Simulation summary

At the GW (G₀W₀@PBE) level, InGaSSe (R3m, rhombohedral) ((0001) biaxial strain, ε = +1.6%) shows a calculated smallest direct gap of 1.153 eV.
According to DFT (PBEsol), Zr₂GeSiO₈ (P-4m2, tetragonal) ((100) biaxial strain, ε = +1.5%) has a calculated band gap of 4.72 eV.